Relaxed structures from a DFT study of interstitial Li at the threading mixed (a+c) dislocation in AlN (P63mc)

They can include metastable forms and reference structures, such as a clean host or a free molecule. Learned potentials proposed many of the starting structures, and made any amorphous part.

The defect in the dipole's cell (Al336LiN336, charge -1), relaxed in r2SCAN:
673
Lattice="18.421 -18.8895 1.8583 18.7425 18.8895 -2.6399 0 0 9.9566" pbc="T T T"
N 21.314 8.977 -1.516
N 22.904 11.647 -1.525
Al 27.475 7.235 -1.389
N 16.723 11.74 -1.448
N 19.847 11.69 -1.398
Al 25.934 9.847 -1.253
Al 13.473 9.979 -1.202
N 18.578 14.41 -1.177
N 21.609 14.367 -1.243
N 15.549 14.467 -1.157
Al 24.432 7.195 -1.071
Al 26.065 4.559 -1.039
Al 15.096 7.222 -1.018
Al 22.876 9.862 -0.984
Al 24.468 12.514 -0.998
Al 18.251 7.218 -0.888
Al 21.364 7.196 -0.907
Al 16.65 9.922 -0.938
Al 19.787 9.889 -0.876
Al 15.16 12.647 -0.878
N 20.436 17.098 -0.921
N 17.369 17.164 -0.869
Al 27.898 2.003 -0.805
Al 16.821 4.526 -0.81
Al 19.948 4.52 -0.778
Al 23.031 4.511 -0.847
Al 18.319 12.595 -0.752
Al 21.42 12.563 -0.793
Al 24.834 1.837 -0.694
Al 34.534 1.064 -0.59
Al 31.376 1.197 -0.642
Al 18.663 1.826 -0.593
Al 21.75 1.818 -0.621
Al 29.524 -0.535 -0.493
Al 17.121 15.337 -0.465
Al 20.141 15.284 -0.517
Al 26.615 -0.826 -0.443
N 31.919 4.728 -0.241
Al 18.956 18.02 -0.21
Al 28.483 -3.536 -0.072
Al 9.441 0.456 -0.071
Al 33.41 3.712 -0.06
N 7.089 4.406 -0.02
Al 6.561 0.778 0.067
Al 3.51 0.869 0.09
Al 13.168 -3.681 0.239
Al 30.271 -6.095 0.338
N 8.819 7.081 0.271
Al 5.428 3.534 0.395
N 28.96 4.662 0.356
N 10.381 9.884 0.379
N 10.368 4.266 0.464
N 27.431 7.248 0.494
N 8.725 -4.675 0.649
Al 8.617 3.432 0.597
N 11.955 7.114 0.62
N 25.893 9.876 0.632
Al 11.759 -6.378 0.72
Al 30.553 3.927 0.714
Al 7.182 6.199 0.684
N 13.507 9.954 0.719
N 7.173 -7.285 0.809
N 26.053 4.544 0.843
N 24.411 7.201 0.816
N 13.667 4.417 0.948
Al 29.01 6.404 0.926
N 15.116 7.204 0.896
N 22.85 9.882 0.908
N 24.414 12.556 0.89
Al 10.246 -9.027 0.992
Al 10.275 -3.879 1.017
N 23.038 4.501 1.046
Al 10.354 6.124 1.016
N 18.262 7.213 1.017
N 21.361 7.197 0.989
N 16.66 9.933 0.972
N 19.778 9.904 1.024
N 15.155 12.673 1.027
N 32.777 -1.46 1.075
N 27.938 1.936 1.083
N 16.842 4.504 1.098
N 19.964 4.508 1.123
Al 11.922 8.979 1.144
Al 27.466 9 1.062
N 21.379 12.595 1.104
Al 8.743 -6.423 1.22
N 5.844 -4.586 1.19
N 24.857 1.813 1.204
N 18.291 12.624 1.151
Al 32.692 -3.262 1.322
N 34.539 1.078 1.317
N 31.43 1.333 1.252
N 12.492 1.616 1.321
N 15.592 1.77 1.303
N 18.683 1.807 1.309
N 21.771 1.802 1.279
Al 25.98 6.33 1.321
Al 13.496 11.797 1.302
N 26.641 -0.855 1.45
N 29.571 -0.59 1.359
Al 27.634 3.731 1.401
Al 13.545 6.268 1.396
Al 15.059 9.039 1.443
Al 24.407 8.973 1.386
N 20.049 15.324 1.379
N 16.949 15.368 1.424
N 7.805 -1.975 1.512
N 20.491 -0.903 1.508
N 23.568 -0.902 1.477
Al 12.15 3.447 1.527
Al 22.924 6.298 1.548
N 4.752 -1.841 1.633
N 11.312 -1.332 1.633
N 14.335 -0.99 1.63
N 17.414 -0.912 1.555
Al 24.613 3.621 1.634
Al 16.701 6.326 1.588
Al 19.83 6.313 1.633
Al 18.213 9.018 1.59
Al 21.329 8.985 1.567
Al 22.914 11.644 1.565
Al 16.686 11.733 1.631
N 22.321 -14.393 1.718
N 19.214 -14.331 1.746
Al 7.399 -3.756 1.749
N 19.207 -3.609 1.734
N 22.288 -3.617 1.693
N 25.397 -3.598 1.722
Al 15.309 3.591 1.705
Al 21.539 3.61 1.742
Al 19.831 11.685 1.681
N 18.881 18.057 1.687
N 28.591 -3.52 1.845
Al 34.372 -0.726 1.75
Al 31.332 -0.519 1.837
N 9.412 0.486 1.792
Al 26.467 0.979 1.842
Al 18.437 3.62 1.764
N 33.394 3.775 1.808
Al 21.566 14.352 1.843
Al 15.27 14.46 1.838
N 16.154 -14.267 1.914
N 20.921 -11.69 1.871
N 24.063 -11.749 1.914
N 22.524 -9.029 1.909
N 20.906 -6.319 1.85
N 24.021 -6.333 1.861
N 16.151 -3.629 1.857
Al 23.355 0.913 1.911
Al 29.568 1.359 1.896
Al 18.479 14.392 1.904
Al 18.86 -17.961 1.99
N 17.827 -11.644 1.985
N 25.663 -9.051 2.007
N 19.411 -8.994 1.952
N 17.821 -6.304 1.953
N 27.164 -6.295 1.988
Al 4.428 -3.649 2.013
N 6.567 0.816 1.957
Al 14.116 0.841 2.002
N 3.525 0.896 1.989
Al 17.18 0.904 1.978
Al 20.262 0.91 1.955
N 16.333 -8.972 2.137
N 13.14 -3.757 2.105
Al 22.066 -1.801 2.149
Al 25.156 -1.773 2.137
Al 28.263 -1.682 2.122
Al 33.035 2.001 2.061
Al 20.732 -15.294 2.234
N 14.764 -6.339 2.188
Al 18.99 -1.798 2.19
Al 11.17 0.526 2.175
Al 17.312 17.135 2.219
Al 20.386 17.077 2.153
Al 17.672 -15.235 2.328
N 14.772 -11.589 2.265
N 30.378 -6.158 2.283
Al 20.772 -4.51 2.349
Al 23.871 -4.509 2.343
Al 15.928 -1.82 2.275
Al 9.485 -1.482 2.34
Al 6.359 -1.019 2.297
N 5.449 3.566 2.302
Al 22.461 -12.623 2.422
Al 17.714 -4.504 2.442
Al 27.027 -4.449 2.427
Al 12.889 -1.968 2.397
Al 3.274 -0.924 2.372
Al 19.365 -12.578 2.463
Al 20.963 -9.907 2.502
Al 24.08 -9.942 2.526
N 13.258 -8.972 2.463
Al 19.38 -7.202 2.512
Al 22.472 -7.221 2.461
Al 25.605 -7.216 2.534
N 8.635 3.437 2.49
N 30.425 3.672 2.481
Al 17.885 -9.88 2.624
N 11.707 -6.345 2.599
N 7.203 6.209 2.592
Al 16.308 -12.533 2.662
N 11.719 -11.596 2.692
Al 27.224 -9.962 2.698
Al 16.329 -7.2 2.694
Al 28.767 -7.138 2.736
Al 14.704 -4.551 2.654
Al 8.194 1.596 2.654
Al 5.117 1.74 2.673
Al 2.04 1.803 2.692
N 10.144 -3.662 2.786
Al 31.953 4.59 2.842
N 28.964 6.327 2.806
Al 14.834 -9.847 2.895
N 10.196 -8.999 2.874
Al 30.312 -4.356 2.933
N 10.408 6.118 2.939
N 27.423 8.961 2.944
Al 13.287 -7.211 3.021
Al 7.089 4.368 3.044
Al 13.304 -12.453 3.077
N 8.685 -6.366 3.099
Al 11.7 -4.559 3.115
N 32.187 -3.446 3.071
N 11.962 8.953 3.064
N 25.929 6.294 3.206
N 13.531 11.799 3.217
Al 11.78 -9.857 3.285
N 27.539 3.647 3.269
N 13.578 6.247 3.307
Al 8.785 7.068 3.332
N 24.371 8.955 3.275
N 12.133 3.452 3.42
N 22.885 6.275 3.443
N 15.084 9.033 3.355
Al 10.335 9.864 3.447
Al 10.258 -7.256 3.467
N 24.549 3.583 3.527
Al 10.405 4.295 3.548
Al 29.133 4.562 3.501
N 16.701 6.311 3.494
N 19.807 6.299 3.533
N 18.213 9.022 3.493
N 21.311 8.98 3.462
N 22.899 11.649 3.454
N 16.702 11.767 3.542
N 7.291 -3.667 3.614
N 34.249 -0.761 3.622
N 15.289 3.568 3.611
N 21.492 3.581 3.641
Al 27.493 7.207 3.589
N 19.836 11.701 3.581
N 31.315 -0.557 3.704
N 26.396 0.934 3.746
N 18.404 3.595 3.668
Al 11.937 7.129 3.682
Al 25.939 9.838 3.725
N 21.585 14.373 3.734
Al 8.841 -4.632 3.769
N 23.297 0.878 3.811
N 29.48 1.237 3.756
Al 13.479 9.967 3.789
N 18.511 14.428 3.797
N 15.325 14.562 3.768
N 18.873 -17.939 3.894
Al 7.22 -7.268 3.909
N 4.344 -3.6 3.904
N 14.088 0.804 3.897
N 17.143 0.87 3.877
N 20.215 0.877 3.856
N 33.014 2.037 3.927
Al 26.078 4.556 3.938
Al 24.437 7.193 3.907
N 22.017 -1.834 4.049
N 25.103 -1.808 4.038
N 28.201 -1.721 4.022
N 11.15 0.554 4.05
Al 13.644 4.462 4.009
Al 15.098 7.22 3.962
Al 16.642 9.936 4.04
Al 22.877 9.863 3.993
Al 24.468 12.511 3.98
N 20.747 -15.271 4.136
N 18.943 -1.833 4.088
Al 32.638 -1.684 4.143
Al 23.033 4.512 4.131
Al 18.25 7.222 4.09
Al 21.364 7.198 4.071
Al 19.784 9.895 4.1
Al 15.13 12.7 4.091
N 20.413 17.107 4.053
N 17.332 17.189 4.115
N 17.675 -15.211 4.222
N 20.725 -4.536 4.246
N 23.813 -4.539 4.244
N 15.883 -1.861 4.171
N 9.425 -1.376 4.239
N 6.296 -0.963 4.199
Al 27.876 1.986 4.2
Al 16.822 4.526 4.169
Al 19.948 4.521 4.201
Al 18.308 12.609 4.23
Al 21.415 12.566 4.186
N 22.468 -12.604 4.324
Al 5.847 -4.605 4.29
N 17.663 -4.536 4.335
N 26.906 -4.495 4.319
N 12.868 -2.025 4.275
N 3.207 -0.877 4.271
Al 31.348 1.269 4.301
Al 24.826 1.838 4.282
N 19.36 -12.561 4.358
N 20.95 -9.904 4.4
N 24.079 -9.945 4.432
N 19.346 -7.215 4.407
N 22.449 -7.235 4.363
N 25.589 -7.243 4.443
Al 29.567 -0.559 4.419
Al 34.471 1.002 4.39
Al 12.493 1.685 4.392
Al 15.575 1.801 4.378
Al 18.661 1.826 4.385
Al 21.747 1.819 4.357
N 16.289 -12.513 4.548
N 17.858 -9.876 4.515
N 14.637 -4.59 4.537
Al 26.612 -0.823 4.526
N 8.141 1.66 4.545
Al 20.111 15.291 4.454
Al 17.019 15.36 4.482
Al 17.393 -17.013 4.626
N 27.232 -9.996 4.612
N 16.28 -7.219 4.582
N 28.738 -7.243 4.644
Al 7.747 -2.047 4.612
Al 17.398 -0.888 4.634
Al 20.47 -0.886 4.586
Al 23.543 -0.882 4.556
N 1.988 1.842 4.591
N 5.072 1.786 4.571
N 29.925 -4.525 4.68
Al 4.711 -1.869 4.711
Al 11.282 -1.212 4.729
Al 14.322 -0.948 4.707
N 31.845 4.662 4.703
Al 19.245 -14.367 4.833
Al 22.339 -14.422 4.794
N 14.788 -9.865 4.781
Al 19.191 -3.594 4.814
Al 22.257 -3.603 4.768
Al 25.335 -3.584 4.787
Al 18.933 18.025 4.774
N 13.246 -12.505 4.949
N 13.226 -7.243 4.904
Al 20.897 -6.309 4.928
Al 23.999 -6.321 4.933
Al 16.149 -3.606 4.944
Al 28.425 -3.525 4.892
Al 9.438 0.456 4.909
Al 33.388 3.707 4.914
Al 16.204 -14.31 5.007
Al 24.056 -11.761 4.983
Al 20.932 -11.703 4.951
Al 19.42 -8.994 5.034
Al 22.517 -9.028 4.984
Al 17.824 -6.296 5.038
Al 27.133 -6.279 5.046
N 11.613 -4.642 4.981
Al 6.555 0.778 5.046
N 7.085 4.403 4.958
Al 17.856 -11.661 5.071
Al 25.642 -9.051 5.072
Al 3.499 0.868 5.069
N 11.731 -9.891 5.166
Al 16.354 -8.98 5.228
Al 13.166 -3.683 5.218
N 8.814 7.073 5.249
N 10.2 -7.292 5.345
Al 14.783 -6.324 5.284
Al 30.247 -6.223 5.338
Al 14.814 -11.634 5.369
Al 5.423 3.533 5.373
N 10.368 4.264 5.443
N 29.047 4.551 5.365
N 10.363 9.861 5.363
N 27.451 7.214 5.464
Al 13.299 -8.995 5.559
N 8.721 -4.679 5.628
Al 8.615 3.432 5.575
N 11.956 7.114 5.599
N 25.903 9.862 5.609
Al 11.759 -6.383 5.7
Al 7.177 6.195 5.663
N 13.511 9.969 5.708
Al 11.782 -11.642 5.799
N 7.174 -7.291 5.788
Al 30.619 3.675 5.846
N 26.07 4.53 5.82
N 24.421 7.193 5.795
N 13.668 4.417 5.926
Al 29.033 6.332 5.884
N 15.116 7.207 5.876
N 16.661 9.936 5.946
N 22.856 9.876 5.885
N 24.423 12.549 5.867
Al 10.251 -9.036 5.974
Al 10.274 -3.886 5.994
N 32.706 -1.578 6.036
N 23.042 4.499 6.024
Al 10.354 6.123 5.994
N 18.262 7.214 5.994
N 21.365 7.194 5.967
Al 27.476 8.974 6.033
N 19.783 9.898 6
N 15.176 12.736 6.008
N 31.234 1.796 6.079
N 27.927 1.894 6.091
N 16.842 4.504 6.077
N 19.964 4.508 6.101
Al 11.923 8.982 6.122
N 18.312 12.62 6.134
N 21.391 12.589 6.083
Al 8.744 -6.428 6.199
N 5.836 -4.586 6.169
N 24.845 1.812 6.182
N 29.555 -0.601 6.309
N 34.449 1.094 6.285
N 12.491 1.616 6.3
N 15.591 1.77 6.281
N 18.681 1.807 6.287
N 21.766 1.802 6.258
Al 25.993 6.318 6.298
Al 13.485 11.84 6.279
N 20.113 15.328 6.35
N 26.603 -0.849 6.423
Al 27.651 3.697 6.375
Al 13.546 6.269 6.374
Al 15.059 9.045 6.422
Al 24.414 8.966 6.363
N 17.125 15.383 6.375
N 17.331 -16.991 6.52
N 7.801 -1.976 6.489
N 17.411 -0.912 6.533
N 20.484 -0.903 6.486
N 23.552 -0.901 6.455
Al 12.149 3.447 6.505
Al 22.929 6.295 6.525
Al 21.334 8.98 6.544
Al 22.923 11.637 6.542
N 4.743 -1.839 6.61
N 11.311 -1.331 6.612
N 14.334 -0.99 6.609
Al 24.617 3.62 6.611
Al 16.701 6.327 6.566
Al 19.831 6.313 6.61
Al 18.215 9.018 6.566
Al 16.693 11.733 6.598
N 22.315 -14.396 6.697
N 19.201 -14.34 6.727
Al 7.396 -3.757 6.726
N 19.199 -3.61 6.712
N 22.267 -3.618 6.67
N 25.337 -3.602 6.694
Al 32.416 -3.367 6.677
Al 34.284 -0.734 6.679
Al 15.308 3.592 6.683
Al 18.437 3.621 6.743
Al 21.54 3.61 6.72
Al 19.844 11.674 6.659
N 18.935 18.071 6.669
N 20.916 -11.694 6.85
N 20.9 -6.321 6.829
N 24.009 -6.336 6.84
N 16.148 -3.63 6.836
N 28.366 -3.497 6.777
N 9.41 0.486 6.771
Al 26.444 0.975 6.828
Al 29.574 1.243 6.844
N 33.369 3.821 6.8
Al 21.604 14.346 6.819
N 16.142 -14.272 6.891
N 24.059 -11.754 6.892
N 19.407 -8.997 6.93
N 22.519 -9.034 6.887
N 17.817 -6.307 6.932
Al 31.139 -1.176 6.933
N 6.562 0.816 6.935
Al 20.258 0.91 6.934
Al 23.347 0.914 6.89
Al 18.576 14.387 6.873
Al 15.55 14.495 6.907
Al 18.839 -17.973 6.975
N 17.821 -11.648 6.962
N 25.657 -9.06 6.983
N 27.141 -6.301 6.965
Al 4.418 -3.649 6.989
Al 14.115 0.841 6.98
N 3.514 0.897 6.966
Al 17.178 0.904 6.956
Al 32.936 2.047 7.019
N 16.326 -8.98 7.116
N 13.14 -3.758 7.083
Al 22.055 -1.802 7.127
Al 25.129 -1.778 7.113
Al 28.187 -1.673 7.09
Al 20.422 17.076 7.132
Al 20.723 -15.299 7.213
N 14.761 -6.342 7.167
N 30.299 -6.26 7.236
Al 18.985 -1.799 7.168
Al 11.169 0.526 7.154
Al 17.379 17.146 7.17
Al 17.652 -15.252 7.303
N 14.756 -11.611 7.25
Al 20.76 -4.512 7.328
Al 23.837 -4.514 7.324
Al 15.925 -1.82 7.254
Al 9.485 -1.484 7.317
Al 6.356 -1.019 7.275
Al 3.264 -0.923 7.349
N 5.445 3.567 7.28
Al 19.358 -12.583 7.441
Al 22.456 -12.626 7.4
N 13.253 -8.979 7.441
Al 22.464 -7.226 7.439
Al 17.709 -4.506 7.421
Al 26.92 -4.461 7.413
Al 29.986 -4.368 7.423
Al 12.887 -1.968 7.375
Al 20.959 -9.911 7.48
Al 24.074 -9.948 7.504
Al 19.376 -7.205 7.491
Al 25.59 -7.228 7.507
N 8.632 3.438 7.467
Al 16.303 -12.54 7.643
Al 17.881 -9.883 7.602
N 11.707 -6.348 7.577
Al 14.702 -4.554 7.633
Al 8.192 1.597 7.632
N 30.422 3.817 7.638
N 7.204 6.212 7.571
N 11.716 -11.612 7.672
Al 27.213 -9.976 7.681
Al 16.326 -7.205 7.672
Al 28.73 -7.177 7.733
Al 5.112 1.74 7.65
Al 2.027 1.805 7.67
N 10.147 -3.664 7.762
N 28.935 6.386 7.764
Al 14.825 -9.861 7.872
N 10.199 -9.008 7.853
Al 31.959 4.682 7.853
N 10.408 6.121 7.916
N 27.414 8.978 7.918
Al 13.279 -12.515 8.039
Al 13.285 -7.217 8
Al 7.089 4.37 8.022
N 11.962 8.961 8.038
N 8.689 -6.371 8.076
Al 11.701 -4.562 8.092
N 27.521 3.652 8.242
N 25.925 6.298 8.187
N 13.532 11.83 8.195
Al 11.779 -9.874 8.265
N 13.576 6.249 8.285
Al 8.788 7.074 8.312
N 15.083 9.037 8.333
N 24.37 8.956 8.253
Al 10.26 -7.263 8.444
N 12.133 3.454 8.397
N 22.884 6.274 8.42
Al 10.346 9.888 8.427
N 32.769 -3.131 8.495
N 24.544 3.581 8.504
Al 10.406 4.297 8.526
Al 29.056 4.654 8.458
N 16.699 6.311 8.472
N 19.808 6.296 8.511
N 18.218 9.014 8.47
N 7.301 -3.67 8.589
N 34.399 -0.626 8.565
N 15.289 3.569 8.589
N 18.404 3.595 8.647
N 21.491 3.58 8.619
Al 8.848 -4.636 8.745
N 31.301 -0.676 8.718
N 26.412 0.933 8.731
N 29.529 1.233 8.744
Al 11.936 7.135 8.658
N 20.217 0.877 8.835
N 23.303 0.877 8.792
N 18.845 -17.934 8.875
Al 7.227 -7.278 8.884
N 4.369 -3.602 8.878
N 14.089 0.805 8.875
N 17.144 0.87 8.855
N 32.995 2.028 8.915
Li 30.991 -2.904 8.988
N 22.021 -1.834 9.028
N 25.109 -1.81 9.016
N 28.212 -1.717 8.995
N 11.151 0.554 9.028
Al 13.643 4.463 8.987
N 20.74 -15.27 9.114
N 15.885 -1.859 9.149
N 18.945 -1.832 9.067
N 17.659 -15.21 9.194
N 20.729 -4.535 9.227
N 23.824 -4.537 9.228
Al 32.899 -1.462 9.164
N 9.43 -1.377 9.217
N 6.307 -0.964 9.176
N 3.231 -0.875 9.247
N 19.359 -12.561 9.335
N 22.467 -12.604 9.302
N 22.45 -7.235 9.342
Al 5.863 -4.611 9.266
N 17.666 -4.533 9.313
N 26.933 -4.489 9.325
N 12.87 -2.023 9.253
N 20.951 -9.904 9.379
N 24.08 -9.944 9.411
N 19.348 -7.213 9.385
N 25.59 -7.243 9.419
N 30.012 -4.43 9.402
Al 12.494 1.686 9.369
Al 15.576 1.802 9.356
N 16.293 -12.502 9.528
N 17.861 -9.872 9.493
N 14.639 -4.587 9.515
Al 23.547 -0.882 9.536
N 8.145 1.662 9.523
N 5.08 1.788 9.549
Al 17.348 -17.013 9.59
N 27.237 -9.985 9.596
N 16.283 -7.212 9.559
N 28.756 -7.195 9.648
Al 7.754 -2.05 9.589
Al 17.399 -0.888 9.612
Al 20.472 -0.886 9.565
N 2.005 1.849 9.568
Al 22.263 -3.602 9.749
Al 4.727 -1.872 9.688
Al 11.284 -1.211 9.707
Al 14.324 -0.947 9.685
Al 19.236 -14.369 9.807
Al 22.336 -14.422 9.772
N 14.793 -9.845 9.756
Al 19.194 -3.593 9.793
Al 25.349 -3.579 9.78
N 13.25 -12.454 9.918
Al 20.932 -11.704 9.929
N 13.227 -7.236 9.882
Al 20.899 -6.309 9.907
Al 24.001 -6.321 9.913
Al 16.151 -3.604 9.922
Al 16.2 -14.299 9.984
Al 24.056 -11.76 9.962
Al 19.422 -8.992 10.013
Al 22.518 -9.028 9.963
Al 17.827 -6.293 10.016
Al 27.127 -6.28 10.036
N 11.613 -4.638 9.959
Al 17.86 -11.657 10.05
N 11.73 -9.871 10.146
Al 25.642 -9.048 10.054
Al 16.359 -8.971 10.204
Al 14.821 -11.609 10.336
N 10.199 -7.284 10.323
Al 14.785 -6.32 10.261
Al 13.3 -8.985 10.536
Al 11.771 -11.621 10.765
N 17.365 -16.952 11.489
